Computed values

AgIn2PS2 in I-4m2, tetragonal; DFT-LDA (remark: without LO-TO splitting); ω_max(Γ): 334 1/cm
Zn4SSe2Te in Pmm2, +3.6% shear strain between [100] and [010]; PET-MAD-S 1.6 (machine-learned potential) (remark: without LO-TO splitting); ω_max(Γ): 290 1/cm